orthorhombic Sn2CdPbSe4 (No. 47), [100], [010] shear strain component = +3.38% | SevenNet-0 (machine-learned potential) | lowest optical phonon at the zone centre (negative if imaginary): -57.89 cm⁻¹